| Crystal | Space group | Functional | Remark | Result |
|---|---|---|---|---|
| lead selenide (PbSe) | Cmcm | r²SCAN+rVV10 | elastically unstable | C11 86.6 GPa; C12 5.0 GPa; C13 51.8 GPa; C22 58.4 GPa; C23 13.3 GPa; C33 85.1 GPa |
| ZrNi3Zn9 intermetallic | C2/m | r2SCAN | - | C44 94.7 GPa; C55 57.9 GPa; C66 69.3 GPa; C15 -2.3 GPa; C25 -1.5 GPa; C35 0.7 GPa |
| Ca5LaPd6 intermetallic | Cmmm | r2SCAN | - | C11 92.2 GPa; C12 48.7 GPa; C13 42.6 GPa; C22 93.2 GPa; C23 42.9 GPa; C33 99.2 GPa |
| Sc2BaSb2O | P4/mmm | r²SCAN+rVV10 | - | C11 144 GPa; C12 50.5 GPa; C13 31.9 GPa; C33 67.4 GPa; C44 33.0 GPa; C66 64.9 GPa |
| Mg2In6Bi intermetallic | C2/m | r2SCAN | - | C44 2.6 GPa; C55 10.7 GPa; C66 8.0 GPa; C15 -0.1 GPa; C25 -0.3 GPa; C35 3.2 GPa |
| YMg6Zn2 intermetallic | P4/mmm | r2SCAN | elastically unstable | C11 37.6 GPa; C12 62.4 GPa; C13 45.1 GPa; C33 59.6 GPa; C44 35.1 GPa; C66 46.2 GPa |
| MnOHCl | Pnma | r²SCAN+U+rVV10 | - | C44 9.9 GPa; C55 9.7 GPa; C66 20.7 GPa |
| TaNbNi intermetallic | Fmmm | r2SCAN | - | C44 67.8 GPa; C55 89.4 GPa; C66 82.6 GPa |
| ZnGa2SeS3 | P1 | r2SCAN | - | C11 72.9 GPa; C12 34.8 GPa; C13 38.8 GPa; C22 72.5 GPa; C23 38.6 GPa; C33 78.8 GPa |
| MnGeSe3 | P21/m | r²SCAN+rVV10 | - | C44 6.7 GPa; C55 10.8 GPa; C66 39.9 GPa; C15 0.2 GPa; C25 0.0 GPa; C35 0.3 GPa |
| K3ErSi3O8(OH)2 | Pnma | r2SCAN | - | C44 17.1 GPa; C55 33.9 GPa; C66 33.4 GPa |
| CdCu2SiS4 | I-42m | r2SCAN | - | C11 112 GPa; C12 73.3 GPa; C13 66.8 GPa; C33 99.6 GPa; C44 41.8 GPa; C66 44.9 GPa |
| MgCu2Au2 intermetallic | C2/m | r2SCAN | - | C11 186 GPa; C12 102 GPa; C13 97.3 GPa; C22 153 GPa; C23 118 GPa; C33 163 GPa |
| B19 PtV | Pmma | r2SCAN | - | C44 93.7 GPa; C55 104 GPa; C66 96.4 GPa |
| La3Ge2Si2 | C2/m | r2SCAN | - | C44 68.3 GPa; C55 37.3 GPa; C66 33.9 GPa; C15 10.3 GPa; C25 -6.3 GPa; C35 9.0 GPa |
| nickel niobium oxide (NiNb2O6) | P1 | r²SCAN+U | - | C45 15.4 GPa; C46 -11.4 GPa; C56 -2.5 GPa |
| Co2Ni8Pt intermetallic | C2/m | r2SCAN | - | C46 -7.1 GPa |
| GaAgTeS | Cc | r²SCAN+rVV10 | - | C46 -2.3 GPa |
| PtBaSbO6 | P312 | r2SCAN | - | C11 191 GPa; C12 104 GPa; C13 56.9 GPa; C33 109 GPa; C44 33.4 GPa; C15 15.3 GPa |
| barium strontium molybdenum nitride (BaSr2MoN4) | Pmn21 | r2SCAN | - | C44 28.5 GPa; C55 35.7 GPa; C66 13.2 GPa |
| vanadium chromium silicide (V4CrSi3) | I4/mcm | r2SCAN | - | C11 390 GPa; C12 99.4 GPa; C13 82.1 GPa; C33 399 GPa; C44 110 GPa; C66 139 GPa |
| orthorhombic PdS2 | - | r²SCAN+rVV10 | - | C44 5.0 GPa; C55 8.2 GPa; C66 65.2 GPa |
| magnesium molybdenum telluride (MgMo6Te6) | C2/m | r²SCAN+rVV10 | - | C44 13.1 GPa; C55 21.2 GPa; C66 11.4 GPa; C15 8.4 GPa; C25 4.0 GPa; C35 8.0 GPa |
| TiZnAs2O6 | Cm | r2SCAN | - | C11 180 GPa; C12 106 GPa; C13 29.8 GPa; C22 193 GPa; C23 37.0 GPa; C33 86.1 GPa |
| Sc5Ni4Ga intermetallic | P4/mmm | r2SCAN | - | C11 167 GPa; C12 76.3 GPa; C13 86.1 GPa; C33 153 GPa; C44 54.7 GPa; C66 55.3 GPa |
| Mg2In3Ga4 intermetallic | P-1 | r2SCAN | - | C45 2.5 GPa; C46 -3.8 GPa; C56 -2.3 GPa |
| Al2TeO6 | P42/mnm | r2SCAN | - | C11 328 GPa; C12 177 GPa; C13 137 GPa; C33 512 GPa; C44 156 GPa; C66 234 GPa |
| Sc2MgIn2 | P4/mbm | r2SCAN | - | C11 109 GPa; C12 30.8 GPa; C13 56.1 GPa; C33 73.8 GPa; C44 58.8 GPa; C66 46.5 GPa |
| monoclinic As2Se3 | P21/c | r²SCAN+rVV10 | - | C44 12.4 GPa; C55 28.4 GPa; C66 5.0 GPa; C15 -1.0 GPa; C25 1.7 GPa; C35 -1.2 GPa |
| Ti2NiPt intermetallic | Pmmn | r2SCAN | - | C11 194 GPa; C12 169 GPa; C13 119 GPa; C22 290 GPa; C23 150 GPa; C33 293 GPa |
| strontium indium germanide (Sr3In4Ge2) | C2/m | r2SCAN | - | C44 30.8 GPa; C55 13.8 GPa; C66 34.2 GPa; C15 -4.5 GPa; C25 -5.8 GPa; C35 -8.8 GPa |
| Li2Mn(SO4)2 | P21/c | r²SCAN+U | - | C46 0.3 GPa |